First-principles data

1. 2H-MoTe₂ [P6₃/mmc, #194], 2D sheet, number of layers: 3: DFT-LDA IP 5.0 eV; vs measured: MoTe2 (P63/mmc): ionisation energy 4.9 eV ((0001) face, photoemission)
2. (101)-oriented body-centered tetragonal In surface, 12.9 Å slab: MS2 (remark: doubtful: it includes the strain energy of another functional's geometry) surface energy per unit area 0.5 J/m²; vs measured: In (I4/mmm): mean surface energy 0.63 J/m² (generally measured just below melting point)
3. CaSb₂Zn₂ [P3̄m1, #164], indium-for-zinc substitution, on 1 of 12 sublattice sites: PET-OMat-S (machine-learned potential) substitutional energy 0.5 eV
4. (110)-oriented KLi₂NaTe₂ surface [Pmma, #51], 9.3 Å slab: GGA-PBEsol theoretical energy gap 2.1 eV
5. InN₃ScY [I4mm, #107], carbon-for-nitrogen substitution (next to 4 In, 1 Sc and 1 Y), on 1 of 15 sublattice sites: rev-vdW-DF2 net spin magnetization integrated over the cell 0.991 Bohr magnetons, maximum spin magnetic moment on a single atom 0.273 Bohr magnetons
6. MgO₆Sn₂Zn [R3, #146], bismuth-for-zinc substitution, on 1 of 4 sublattice sites: GGA-PBEsol substitutional energy 2.4 eV
7. CoSiTi [Pnma, #62]: r²SCAN (remark: doubtful: it includes the strain energy of another functional's geometry) ΔE_f -0.8 eV atom⁻¹
8. CdO₂Zn [R3m, #160], phosphorus-for-oxygen substitution (next to 3 Cd and 1 Zn), on 1 of 14 sublattice sites: GGA-PBE net spin magnetization integrated over the cell 1.074 Bohr magnetons, maximum spin magnetic moment on a single atom 0.267 Bohr magnetons
9. NbSSe₃W [P3m1, #156]: PBE+D3(BJ) ΔE_f -0.8 eV atom⁻¹
10. Cd₂Hg₂SeTe₃ [Cm, #8]: PET-OMat-S+D3(BJ) (machine-learned potential) speed of sound (shear waves, polycrystal) 1.308 km/s, θ_D from elastic constants 136.3 K
11. (112̄0)-oriented AlGaHgO₄ surface [R3m, #160], 4.7 Å slab: DFT-LDA (remark: doubtful: it includes the strain energy of another functional's geometry) surface energy per unit area 1.0 J/m²
12. LaSn₈Sr [Amm2, #38]: MACE-MPA-0 (machine-learned potential) bulk elastic modulus 43 GPa
13. 3R-MoSe₂ [R3m, #160], 2D sheet, number of layers: 4: DFT-LDA (remark: doubtful) IP 4.9 eV
14. RbNiFeAs2 [I-4m2], (100) surface, 3.8 Å film: GGA-PBE (remark: doubtful) surface energy per unit area 0.8 J/m²
15. In6Te3Se2S [P3m1]: PBE+D3(BJ) elastic stiffness coefficient c33 34.45 GPa, elastic stiffness coefficient c44 10.60 GPa, polycrystalline Poisson's ratio ν (Hill average) 0.270
16. W2MoSi6 [C2/m], (100) surface, 11.8 Å film: GGA-PBEsol (remark: doubtful: it includes the strain energy of another functional's geometry) surface energy per unit area 2.8 J/m²
17. MgN₂Sn [R3m, #160], neutral vacant nitrogen site (next to 3 Mg and 1 Sn), 28-site supercell: r²SCAN mean radial shift ⟨Δr⟩ of the defect's first neighbours (negative if inward) 0.140 angstrom, maximum host-atom displacement Δr_max 0.260 angstrom
18. Al₂Ga₂O₈Sn [C2/m, #12], phosphorus-for-oxygen substitution (next to 2 Al and 1 Sn), with 12.5% phosphorus: GGA-PBEsol (remark: doubtful) net spin magnetization integrated over the cell 0.249 Bohr magnetons, maximum spin magnetic moment on a single atom 0.079 Bohr magnetons
19. (112̄0)-oriented rhombohedral Al₄C₃ surface [R3̄m, #166], 8.3 Å slab: HSE theoretical lowest direct bandgap 1.916 eV
20. B₆Fe₃Ni₂₀ [Fm3̄m, #225], platinum-for-nickel substitution (3-fold site), on 1 of 20 sublattice sites: GGA-PBE lattice constant a 10.55 angstrom, mean dopant–neighbour distance over the 3 closest atoms 2.183 angstrom, change in average atomic volume 2.121 %
21. α-Ga2O3 [R-3c], (0001) surface, 6.7 Å film: HSE06@PBE IP 8.5 eV
22. (110)-oriented α-Sn surface, 7.0 Å thick hydrogen-passivated film: MACE-MPA-0 (machine-learned potential) surface energy referenced to the bulk and molecular H₂ 0.357 J/m²
23. CoNiO₆TiZr [R3, #146]: CHGNet 0.3.0 (machine-learned potential) θ_D from elastic constants 409.5 K
24. (112̄0)-oriented COV₂ surface [R3̄m, #166], 5.9 Å slab: GGA-PBE density of states within about 0.2 eV of the Fermi energy 0.688 states/eV per atom